a-HfO₂ slab with 6.7 surface OH per nm², MoO2Cl2 adsorbed on a full inhibitor layer of aniline (bound by aniline + OH* → C6H6N* + H2O; 4.2 per nm²), less one molecule per cell,, A = 1.19 nm², P = 10 Pa; transition-state theory on HSE06-D3(BJ)//r2SCAN+rVV10 (remark: not checked against measurements; one patch of a glass that a learned potential made; the adsorbed precursor has a lower state, perhaps behind a barrier; with estimated vibrations); log10 of the equilibrium fractional coverage by the intact molecule, ignoring reactions (400 °C) -4.6
Mo(110) with half a monolayer of O adsorbed at three-fold hollows in a (2×1) pattern, surface Mo atom (bonded to O, H and 10 Mo; 1.1 Å below the adsorbate-free surface's top heavy atom) beside intact adsorbed B2H6, θ = 0.89 nm⁻²; r2SCAN ΔSCF on r2SCAN+rVV10 geometries (remark: its lab check passed, but had no case like this; at best metastable, as a reacted form is lower); core-level Mo 3d5/2 binding energy (from the Fermi level, calibrated to one measured line) 228.05 eV; core-level Mo 3d5/2 binding-energy shift (relative to the substrate's own line) 0.15 eV; initial-state part of the Mo 3d5/2 shift (relative to the substrate's own line) 0.30 eV; final-state (screening) part of the Mo 3d5/2 shift (relative to the substrate's own line) -0.15 eV
H + La system (two neutral atoms in free space), lowest-energy state found, classical scattering from the repulsive branch, as a function of c.m. collision energy; scalar-relativistic MP2 (remark: not checked against measurements); momentum-transfer cross section (at 100 eV) 1.37 Å²; momentum-transfer cross section (at 300 eV) 0.621 Å²; momentum-transfer cross section (at 1000 eV) 0.224 Å²
alpha-quartz silicon(IV) oxide, Al–Al defect pair (Al(Si)–Al(Si)), charge -1, spin 1/2, about C1 symmetry, nucleus: Al with 4 O at 1.70 to 1.82 Å, part of the defect, 1.82 Å from the atom with the most spin; hybrid DFT (HSE06) (remark: the isotropic part lacks core polarization); principal ²⁷Al hyperfine value (smallest in size) -22.0 MHz; principal ²⁷Al hyperfine value (middle in size) -25.5 MHz; principal ²⁷Al hyperfine value (largest in size) -25.6 MHz